{"formula": "GaSb", "sg": "F-43m", "case": "recoiling Sb atom, bonded to 4 Ga, 144-atom cell at 0 K, kicked about 3° off [100], 52° from pointing at a bonded neighbour, on a line that passes 2.0 Å from the Ga atom 4.7 Å ahead, one trajectory after a recoil of 13.1 eV", "xc": "PBEsol on r²SCAN geometries", "remark": "not checked against measurements; the atoms were still rearranging at a trajectory's end", "energy stored in the relaxed damage [eV]": 1.23}
{"formula": "Sb2Te3", "case": "recoiling Te atom, tetradymite structure, bonded to 6 Sb, 140-atom cell at 0 K, at r2SCAN+rVV10's lattice, kicked about 3° off [10-10], 36° from pointing at a bonded neighbour, on a line that passes 1.9 Å from the Sb atom 2.6 Å ahead, one trajectory after a recoil of 10.9 eV", "xc": "PBEsol on r²SCAN geometries", "remark": "not checked against measurements", "energy stored in the relaxed damage [eV]": 1.00}
{"formula": "BN", "case": "struck N lattice atom, hexagonal BN structure, bonded to 3 B, 192-atom cell at 0 K, at r2SCAN+rVV10's lattice, kicked about 3° off [0001], 88° from pointing at a bonded neighbour, on a line that passes 0.2 Å from the B atom 3.2 Å ahead, one trajectory after a recoil of 32.6 eV", "xc": "RPBE on r²SCAN geometries", "remark": "not checked against measurements", "energy stored in the relaxed damage [eV]": 9.55}
{"formula": "Si₂N₂O", "case": "struck N lattice atom, sinoite structure, c < b < a, PKA bonded to 3 Si, 200-atom supercell, 0 K, recoil along [-0.17 1 -0.64], 54° from the direction to a bonded neighbor, impact parameter 1.4 Å with the Si atom 1.0 Å ahead, single trajectory, PKA energy 17.2 eV", "xc": "PBEsol on r²SCAN geometries", "remark": "not checked against measurements", "energy stored in the relaxed damage [eV]": 6.69}